Simulation summary

* hexagonal La2O3 in P-3m1, Al on La's site next to interstitial H, charge 0, spin 1/2, about C1 symmetry, nucleus: H with 1 O at 0.98 Å and 3 La at 2.69 to 2.92 Å, part of the defect, 2.69 Å from the atom with the most spin: HSE06 (remark: this charge is never the stable one; the cell is far too small for this state) ¹H HFC A<sub>xx</sub> (principal value of smallest magnitude) -0.28 MHz, ¹H principal hyperfine coupling constant (intermediate in magnitude) -0.87 MHz, strongest principal component of the ¹H hyperfine interaction 1.84 MHz
* hafnon (hafnium(IV) silicate), complex formed by H at an interstitial site and La on the Hf site, charge -1, spin 1/2, about C1 symmetry, nucleus: H with 2 Si at 1.87 to 2.05 Å, 4 O at 1.91 to 2.14 Å and 1 La at 2.62 Å, part of the defect and with the most spin: HSE06 (remark: this charge is never the stable one) ¹H HFC A<sub>xx</sub> (principal value of smallest magnitude) 1222 MHz, ¹H principal hyperfine coupling constant (intermediate in magnitude) 1224 MHz, strongest principal component of the ¹H hyperfine interaction 1236 MHz